Calculated properties

Crystal, System, Method, Remark, Bader atomic charge q(Ru) in the electronic ground state [e], Atoms-in-molecules (AIM) charge on Ru with the core vacancy present and its charge counted [e], Ground-state μ_spin(Ru) [Bohr magnetons], Site-resolved Ru spin moment after core-hole creation [Bohr magnetons]
bare Ru(0001), "surface Ru atom (bonded to 9 Ru, and to Mo of the adsorbate; level with the adsorbate-free surface's top heavy atom) beside the adsorbed product of the step MoCl5 → MoCl4* + Cl*, coverage 0.99 per nm²", r2SCAN on r2SCAN+rVV10 geometries, the product may have lower forms, -0.14, -0.45, -0.19, -0.04